Q: What does r2SCAN meta-GGA give for V3ZnC2 in P63/mmc?
A: The cell volume per atom is 10.9 A^3/atom.